formula, space group, system, method, remark, result
C6H12N4O8Ge, P-1, -, MS1, doubtful, direction-averaged hole mass mh (harmonic mean) 6.273 m_0
HgZn4SeTe4, P1, +1.6% biaxial strain in the (001) plane, DFT (PBEsol), -, direction-averaged hole mass mh (harmonic mean) 0.124 m_0; E_strain 3.237 meV/atom; mean in-plane normal stress in the tension-positive convention 1.197 GPa
LiAg2InCl6, R3, on the lattice of LiAg2BiCl6, r2SCAN-L, doubtful, direction-averaged hole mass mh (harmonic mean) 2.961 m_0
Ga2SnSi3O11, P1, -, rev-vdW-DF2, doubtful, direction-averaged hole mass mh (harmonic mean) 6.359 m_0